Simulation summary

[r²SCAN] an O vacancy with added F near the interface of amorphous HfO2 on amorphous InGaZn4O7, 1.0 Å into the amorphous HfO2 from interface 1 (remark: one site in one model; the defect moves or rebonds away from this site; a lower structure may be missing; not checked against measurements): binding energy (positive if bound) relative to interstitial F 4.1 Å into the amorphous HfO2 (Fermi level at the VBM of amorphous InGaZn4O7) = -0.78 eV, binding energy (positive if bound) relative to interstitial F 4.1 Å into the amorphous HfO2 (Fermi level at mid-gap of amorphous InGaZn4O7) = 0.35 eV, binding energy (positive if bound) relative to interstitial F 4.1 Å into the amorphous HfO2 (Fermi level at the CBM of amorphous InGaZn4O7) = 0.35 eV